DFT results

Formula, Space group, Method, Shear modulus (Hill average) [GPa], Young's modulus (Hill average) [GPa], Elastic constant C11 [GPa], Elastic constant C12 [GPa], Elastic constant C13 [GPa], Elastic constant C33 [GPa]
V3MoC4, I4/mmm, PET-MAD-S 1.6 (machine-learned potential), 162.2, 399.1, 552.1, 93.14, 94.52, 546.9